Calculated properties

r²SCAN+rVV10 run on (001)-oriented m-ZrO₂ (P21/c) between two rhodium (110) electrodes shorted to each other, 8 cation planes thick, clamped to the polar phase's lattice, twofold axis a along the polar phase's long axis, fcc Rh strained to fit the film, abrupt single-domain model, at the wider of its two interfaces (remark: not checked against measurements) finished: out-of-plane separation Δz between the film's outermost cations and the electrode's terminating plane = 2.60 Å, interface-plane rumpling on the electrode side = 0.19 Å, total Bader charge in the interface-side half of the electrode slab = 0.07 e/nm², mean Bader charge on the outermost oxygen atoms of the film = -1.20 e, maximum protrusion of film oxygen beyond the film's outermost cations = 1.18 Å
r²SCAN+rVV10 run on zero-bias MIM junction of FE Hf₀.₅Zr₀.₅O₂(111) (Pca2_1) with Ru(0001) on both sides, 6 cation planes thick, ordered alloy, hcp Ru strained to fit the film, abrupt single-domain model, polarization counted from cubic fluorite, with V in place of all the outermost cations and 1/2 O added for each outermost cation at its top interface, polarized toward the top interface, at the interface that the polarization points toward (remark: not checked against measurements; the film became distorted at an interface; the film reconstructed here) finished: out-of-plane separation Δz between the film's outermost cations and the electrode's terminating plane = 2.96 Å, interface-plane rumpling on the electrode side = 0.09 Å, total Bader charge in the interface-side half of the electrode slab = 2.79 e/nm², mean Bader charge on the outermost oxygen atoms of the film = -1.02 e, maximum protrusion of film oxygen beyond the film's outermost cations = 1.16 Å
r²SCAN+rVV10 run on (0001) slab of GaN in the wurtzite structure between the LaO faces of shorted LaNiO₃(001) electrodes, 8 cation planes thick, cubic perovskite LaNiO3 strained to fit the film, single domain, at the interface that the polarization points away from (remark: not checked against measurements; an electrode reconstructed; an interface reacted) finished: out-of-plane separation Δz between the film's outermost cations and the electrode's terminating plane = 2.61 Å, interface-plane rumpling on the electrode side = 2.66 Å, total Bader charge in the interface-side half of the electrode slab = 1.24 e/nm², mean Bader charge on the outermost nitrogen atoms of the film = -1.38 e, maximum protrusion of film nitrogen beyond the film's outermost cations = 2.15 Å
r²SCAN+rVV10 run on MFM capacitor at 0 V (ferroelectric: Pca21 Hf₀.₅Zr₀.₅O₂ (111), both electrodes: Pt (111)), 6 cation planes thick, ordered alloy, fcc Pt strained to fit the film, abrupt single-domain model, polarization counted from cubic fluorite, with 1/2 O removed and 1/2 N added for each outermost cation at its top interface, polarized toward the top interface, at the interface that the polarization points toward (remark: not checked against measurements; an electrode reconstructed) finished: out-of-plane separation Δz between the film's outermost cations and the electrode's terminating plane = 2.70 Å, interface-plane rumpling on the electrode side = 0.27 Å, total Bader charge in the interface-side half of the electrode slab = -0.79 e/nm², mean Bader charge on the outermost nitrogen atoms of the film = -1.25 e, mean Bader charge on the outermost oxygen atoms of the film = -1.27 e, maximum protrusion of film nitrogen beyond the film's outermost cations = 1.40 Å
r²SCAN+rVV10 run on a shorted capacitor of wurtzite Al0.67Sc0.33N (0001) between Pt(111) electrodes, 8 cation planes thick, ordered alloy with zigzag chains of the rarer cation, fcc Pt strained to fit the film, abrupt single-domain model, with Ti in place of the metal of the electrode's first plane at its top interface, polarized toward the top interface, at the interface that the polarization points toward (remark: not checked against measurements; an electrode reconstructed) finished: out-of-plane separation Δz between the film's outermost cations and the electrode's terminating plane = 2.41 Å, interface-plane rumpling on the electrode side = 0.63 Å, total Bader charge in the interface-side half of the electrode slab = 1.58 e/nm², mean Bader charge on the outermost nitrogen atoms of the film = -2.24 e, maximum protrusion of film nitrogen beyond the film's outermost cations = -0.43 Å
r²SCAN+rVV10 run on zero-bias MIM junction of FE Hf₀.₅Zr₀.₅O₂(001) (Pca2_1) with W(110) on both sides, 8 cation planes thick, ordered alloy, bcc W strained to fit the film, abrupt single-domain model, polarization counted from cubic fluorite, with Hf in place of all the outermost cations at its top interface, polarized toward the top interface, at the interface that the polarization points away from (remark: not checked against measurements) finished: out-of-plane separation Δz between the film's outermost cations and the electrode's terminating plane = 2.80 Å, interface-plane rumpling on the electrode side = 0.24 Å, total Bader charge in the interface-side half of the electrode slab = 3.24 e/nm², mean Bader charge on the outermost oxygen atoms of the film = -1.25 e, maximum protrusion of film oxygen beyond the film's outermost cations = 1.49 Å
r²SCAN+rVV10 run on shorted capacitor of wurtzite Al0.67Sc0.33N (0001) on Pt(111) and under Hf-ended HfN(111), 8 cation planes thick, ordered alloy with zigzag chains of the rarer cation, fcc Pt and rock-salt HfN strained to fit the film, abrupt single-domain model, polarized away from the top interface, at the interface that the polarization points away from (remark: not checked against measurements) finished: out-of-plane separation Δz between the film's outermost cations and the electrode's terminating plane = 2.63 Å, interface-plane rumpling on the electrode side = 0.06 Å, total Bader charge in the interface-side half of the electrode slab = 4.78 e/nm², mean Bader charge on the outermost nitrogen atoms of the film = -2.12 e, maximum protrusion of film nitrogen beyond the film's outermost cations = 0.59 Å
r²SCAN+rVV10 run on zero-bias MIM junction of FE ZrO₂(111) (Pca2_1) with Ru(0001) on both sides, 6 cation planes thick, hcp Ru strained to fit the film, abrupt single-domain model, polarization counted from cubic fluorite, with 1/2 O added and 1/2 H added for each outermost cation at its top interface, polarized away from the top interface, at the interface that the polarization points toward (remark: not checked against measurements) finished: out-of-plane separation Δz between the film's outermost cations and the electrode's terminating plane = 2.81 Å, interface-plane rumpling on the electrode side = 0.14 Å, total Bader charge in the interface-side half of the electrode slab = -0.64 e/nm², mean Bader charge on the outermost oxygen atoms of the film = -1.27 e, maximum protrusion of film oxygen beyond the film's outermost cations = 0.80 Å
r²SCAN+rVV10 run on a shorted capacitor of wurtzite ZnO (0001) between Ta(110) electrodes, 8 cation planes thick, bcc Ta strained to fit the film, single domain, at the interface that the polarization points away from (remark: not checked against measurements; an electrode reconstructed; an interface reacted) finished: out-of-plane separation Δz between the film's outermost cations and the electrode's terminating plane = 2.44 Å, interface-plane rumpling on the electrode side = 0.31 Å, total Bader charge in the interface-side half of the electrode slab = 13.54 e/nm², mean Bader charge on the outermost oxygen atoms of the film = -1.31 e, maximum protrusion of film oxygen beyond the film's outermost cations = 2.77 Å
r²SCAN+rVV10 run on shorted capacitor of tetragonal (P4mm) PbTiO₃ (001) on SrO-ended SrRuO₃(001) and under Au(001), 17 cation planes thick, ending in TiO2, cubic perovskite SrRuO3 and fcc Au strained to fit the film, abrupt single-domain model, polarized away from the top interface, at the interface that the polarization points toward (remark: not checked against measurements; the top electrode is strained by up to 5.7%) finished: out-of-plane separation Δz between the film's outermost cations and the electrode's terminating plane = 1.93 Å, interface-plane rumpling on the electrode side = 0.25 Å, total Bader charge in the interface-side half of the electrode slab = -0.08 e/nm², mean Bader charge on the outermost oxygen atoms of the film = -1.29 e, maximum protrusion of film oxygen beyond the film's outermost cations = -0.17 Å
r²SCAN+rVV10 run on a shorted capacitor of wurtzite Zn0.67Mg0.33O (0001) between Ir-ended IrAl(001) electrodes, 8 cation planes thick, ordered alloy with zigzag chains of the rarer cation, CsCl-type IrAl strained to fit the film, abrupt single-domain model, at the interface that the polarization points toward (remark: not checked against measurements; the electrode is strained by up to 6.2%) finished: out-of-plane separation Δz between the film's outermost cations and the electrode's terminating plane = 2.19 Å, interface-plane rumpling on the electrode side = 0.04 Å, total Bader charge in the interface-side half of the electrode slab = -3.15 e/nm², mean Bader charge on the outermost oxygen atoms of the film = -1.37 e, maximum protrusion of film oxygen beyond the film's outermost cations = -0.61 Å